Computed values

Task: estimate the r²SCAN+rVV10 result for I4/mcm Mo5Si3(100) on Fd-3m ZnAl2S4(100).
Answer: shortest distance across 2.37 Å

Q: What does r2SCAN give for crystalline Mo3AlC4 on amorphous ZrO2 with 7 O/nm² between them (remark: a learned potential made the glass; this method failed its lab check)?
A: The effective work function is 4.148 eV.